Simulation summary

Formula	Symmetry	Functional	Remark	Energy of mixing from Pb2ZrTiO6 and Pb2ZrHfO6 in the Pmm2 structure [meV/atom]
Pb4Zr2HfTiO12	Amm2	SCAN	doubtful: it includes the strain energy of another functional's geometry	4.373